Simulation summary

rev-vdW-DF2//r2SCAN+rVV10 run on SiMe4 adsorbed on β-Si3N4(0001) with 6.0 OH and 6.0 NH per nm², coverage 0.67 per nm², intact (remark: not checked against measurements; the surface is metastable, as it has a lower form) finished: E_ads (negative for stable adsorption) = -0.31 eV
ωB97M-V//r2SCAN+rVV10 run on SiMe2Cl2 adsorbed on Si(100)-(2×1), with one Cl on each dimer atom, coverage 0.85 per nm², intact (remark: not checked against measurements) finished: E_ads (negative for stable adsorption) = -0.34 eV
RPBE-D3//r2SCAN+rVV10 run on amorphous SiO₂ bearing 4.1 OH per nm², with adsorbed SF₆, coverage 0.69 per nm², intact (remark: the same calculation in r2SCAN+rVV10 missed its lab check; one small patch, and a learned potential made the glass; the surface is metastable, as it has a lower form) finished: E_ads (negative for stable adsorption) = -0.33 eV
HSE06-D3//r2SCAN+rVV10 run on Hf(NMe2)4 adsorbed on fluorinated monoclinic HfO2(-111), with 18.3 F per nm², coverage 0.76 per nm², intact (remark: not checked against measurements; the surface is metastable, as it has a lower form; a bond of the surface opens) finished: E_ads (negative for stable adsorption) = -2.48 eV
rev-vdW-DF2 run on Ru(C2H5)Cp(CO)2 adsorbed on Ru(0001) precovered with 1.3 (Cp) per nm², 1.59 nm² cell (remark: this method missed its lab check on clean surfaces) finished: adsorption energy (negative values indicate binding) = -2.74 eV, change in E_ads with respect to the pristine surface (positive = less strongly bound) = 0.07 eV
r2SCAN+rVV10 run on Si(OEt)4 adsorbed on Mo(110), with half a layer of O in threefold hollows (2×1), coverage 0.89 per nm², intact (remark: not checked against measurements; at best metastable, as a reacted form is lower in r2SCAN+rVV10) finished: E_ads (negative for stable adsorption) = -1.71 eV
RPBE-D3//r2SCAN+rVV10 run on SiHCl₃ on hydroxylated α-Al₂O₃(0001) with 15.3 bridging OH per nm², coverage 0.73 per nm², intact (remark: not checked against measurements) finished: E_ads (negative for stable adsorption) = -0.52 eV